{"compound": "hydroxylated monoclinic HfO2 (-111) facet with 2.3 terminal OH and 2.3 μ-OH groups per nm²", "system": "surface O atom (bonded to 3 Hf, and to Mo of the adsorbate; 1.5 Å below the adsorbate-free surface's top heavy atom) beside the adsorbed product of the step O-MoO2Cl* + H2O → O-MoO2(OH)* + HCl (earlier: MoO2Cl2 binds at O-H and loses Cl as HCl), surface concentration Γ = 0.76 nm⁻²", "method": "PBEsol ΔSCF on r²SCAN+rVV10 geometries", "remark": "its lab check passed, but had no case like this; the product may have lower forms", "core-level O 1s binding energy (from the vacuum level of the adsorbate-free surface, calibrated to one measured line) [eV]": 535.40, "core-level O 1s binding-energy shift (relative to the substrate's own line) [eV]": 0.05}
{"compound": "α-cristobalite SiO2(101) with 4.9 single silanols per nm²", "system": "surface O atom (bonded to H, and to C of the adsorbate; accepting an H bond from O, donating an H bond to O; 1.0 Å above the adsorbate-free surface's top heavy atom) beside reacted HCHO (turned into CH3O2 (with OH from the slab, on Si)), coverage 0.61 per nm²", "method": "HSE06 ΔSCF on r²SCAN+rVV10 geometries", "remark": "its lab check passed, but had no case like this; other products may be lower", "core-level O 1s binding energy (from the vacuum level of the adsorbate-free surface, calibrated to one measured line) [eV]": 538.73, "core-level O 1s binding-energy shift (relative to the substrate's own line) [eV]": 0.78}
{"compound": "surface-hydroxylated (0001) α-Al2O3 (areal density of bridging OH = 15.3 nm⁻²)", "system": "surface O atom (bonded to H and 2 Al, and to Al of the adsorbate; donating 2 H bonds to O; 0.2 Å above the adsorbate-free surface's top heavy atom) beside intact adsorbed AlEt3, surface concentration Γ = 0.73 nm⁻²", "method": "r²SCAN ΔSCF on r²SCAN+rVV10 geometries", "remark": "its lab check passed, but had no case like this", "core-level O 1s binding energy (from the vacuum level of the adsorbate-free surface, calibrated to one measured line) [eV]": 536.36, "core-level O 1s binding-energy shift (relative to the substrate's own line) [eV]": 2.12, "initial-state part of the O 1s shift (relative to the substrate's own line) [eV]": 1.72, "final-state (screening) part of the O 1s shift (relative to the substrate's own line) [eV]": 0.40}
{"compound": "amorphous InGaZnO4 surface with OH at an areal density of 6.9 nm⁻²", "system": "surface O atom (bonded to 2 H and In; donating an H bond to O; 0.2 Å above the adsorbate-free surface's top heavy atom) beside intact adsorbed SiHCl3, surface concentration Γ = 0.86 nm⁻²", "method": "PBEsol ΔSCF on r²SCAN+rVV10 geometries", "remark": "its lab check passed, but had no case like this; one small patch, and a learned potential made the glass; the surface is metastable, as it has a lower form; at best metastable, as a reacted form is lower; a bond of the surface opens", "core-level O 1s binding energy (from the vacuum level of the adsorbate-free surface, calibrated to one measured line) [eV]": 538.41, "core-level O 1s binding-energy shift (relative to the substrate's own line) [eV]": 3.76}
{"compound": "surface-hydroxylated m-ZrO2(-111) (4.5 OH_br/nm²)", "system": "surface O atom (bonded to O and 3 Zr; 2.7 Å below the adsorbate-free surface's top heavy atom) beside reacted XeF2 (split into Xe (with no bond to the surface) and 2 × F (on Zr)), surface concentration Γ = 0.75 nm⁻²", "method": "r²SCAN ΔSCF on r²SCAN+rVV10 geometries", "remark": "its lab check passed, but had no case like this; other products may be lower", "core-level O 1s binding energy (from the vacuum level of the adsorbate-free surface, calibrated to one measured line) [eV]": 536.76, "core-level O 1s binding-energy shift (relative to the substrate's own line) [eV]": 2.09, "initial-state part of the O 1s shift (relative to the substrate's own line) [eV]": 1.97, "final-state (screening) part of the O 1s shift (relative to the substrate's own line) [eV]": 0.12}